Crystal  Space group  System  Method  Remark  Result
tetragonal intermetallic LaPt₄  I4/mmm  -  DFT-HSE06  -  highest Γ-point phonon frequency of the simulation cell 184.5 cm-1
monoclinic Sr₂Ni₂As₂N  C2/m  (010) facet, film 9.9 angstroms in thickness  DFT-HSE06  doubtful: it includes the strain energy of another functional's geometry  γ_surf 0.91 J/m2
triclinic intermetallic Ti₄Mo  P-1  neutral titanium antisite on the molybdenum site (Ti_Mo), 30 atoms per supercell  DFT-r2SCAN  -  electronic density of states near the Fermi level (within about 0.4 eV) 1.308 states/eV per atom
orthorhombic intermetallic Fe₄PtPd₃  Cmmm  neutral palladium monovacancy (V_Pd) (site 1 of 3), 32-atom supercell, referenced to the pure elements  BEEF-vdW  doubtful: it includes the strain energy of another functional's geometry  formation enthalpy 1.91 eV
tetragonal intermetallic SrPt₂Cd₄  P4₂/mnm  platinum-site nickel (Ni_Pt), 1 of 8 replaced  DFT-HSE06  -  ΔE_sub 1.50 eV
wurtzite BP  -  (10-10) facet, film 11.0 angstroms in thickness  PET-MAD-S 1.6 (machine-learned potential)  -  γ_surf 1.70 J/m2
W2Mo3S2Se8  Cm  sheet, 1 layer  HSE06+D3(BJ)  -  calculated Eg^dir 1.965 eV; hole effective mass (harmonic mean over directions) 0.467 m_0
tetragonal GeSi₄  I4₁/a  germanium-site antimony (Sb_Ge), 1 of 8 replaced  r2SCAN+SOC  -  ΔE_sub 1.06 eV
4H-Ge  -  substitutional ruthenium dopant (Ru_Ge) (site 2 of 2), 1 of 32 replaced  r2SCAN+rVV10  -  ΔE_sub 1.46 eV
orthorhombic intermetallic TaMo  Pmmm  (001) facet, film 11.4 angstroms in thickness  BEEF-vdW  -  electronic density of states near the Fermi level (within about 0.2 eV) 0.783 states/eV per atom
tetragonal hafnium tantalum germanide (HfTaGe)  I4/mmm  (001) facet, film 14.6 angstroms in thickness  DFT-r2SCAN  -  electron work function 3.18 eV
monoclinic cadmium mercury zinc telluride (Cd₂HgZn₂Te₅)  Cm  cadmium-site aluminum (Al_Cd) (site 1 of 2), 1 of 6 replaced  DFT-PBEsol  -  calculated E_gap (HOMO-LUMO) 0.000 eV
orthorhombic ScSCl  Pmmn  nanosheet, 2-layer  r2SCAN+D3(BJ)  -  cleavage energy Ecl 0.26 J/m2
trigonal hafnium zirconium platinum sulfide (HfZrPtS₆)  P3m1  sulfur-site phosphorus (P_S) (site 5 of 6), 1 of 24 replaced  r2SCAN+rVV10  -  net spin magnetization integrated over the cell 1 μ_B; maximum local spin moment 0.272 μ_B
K3Ta2NbO9  Cmmm  neutral Ta vacancy, 30-atom cell  optB86b-vdW  -  calculated largest spacing between adjacent energy levels near the Fermi level 2.407 eV; calculated E_gap (HOMO-LUMO) 0.000 eV
triclinic indium gallium arsenide (In₃Ga₅As₈)  P1  neutral arsenic monovacancy (V_As) (site 8 of 8), 32-atom supercell, referenced to the pure elements  DFT-PBEsol  -  formation enthalpy 2.54 eV
Ge6Si5C  Pm  As substituting for Ge (site 2 of 6), 1 in 12  DFT-r2SCAN  -  electronic density of states near the Fermi level (within about 0.4 eV) 0.124 states/eV per atom
Hf3Se2Te4  P3m1  neutral Hf vacancy (site 2 of 3), 36-atom cell  r2SCAN+D3(BJ)  -  electronic density of states near the Fermi level (within about 0.4 eV) 0.285 states/eV per atom
trigonal molybdenum chromium ruthenium nitride (Mo₂CrRuN₄)  P-3m1  -  DFT-r2SCAN  -  E_f -0.24 eV/atom
Fe3SnC  Pm-3m  As substituting for Sn, 1 in 8  PBEsol+DMFT  -  largest local d moment surviving at long times in the paramagnet 0.608 μ_B; maximum equal-time d-shell moment 1.819 μ_B
Ti4MnSe8  F-43m  (001) surface, 5.2 Å film  DFT-r2SCAN  -  γ_surf 0.30 J/m2
orthorhombic Hf₂TiGeO₈  Pmmm  titanium-site zirconium (Zr_Ti), 1 of 4 replaced  PET-OMat-S (machine-learned potential)  -  ΔE_sub -1.14 eV
monoclinic Bi₄Te₄SO  P2/m  -  SevenNet-l3i5+D3(BJ) (machine-learned potential)  -  E_f -0.39 eV/atom
tetragonal intermetallic Ba₃Pd₄Au₄  I-42m  neutral hydrogen at an interstitial site (Hᵢ), 33-atom supercell, referenced to the pure elements  optB88-vdW  doubtful: it includes the strain energy of another functional's geometry  formation enthalpy 0.08 eV